DFT results

At the r2SCAN level, orthorhombic CaIr2B2 [Fddd] shows a bulk modulus B_0 of 188 GPa.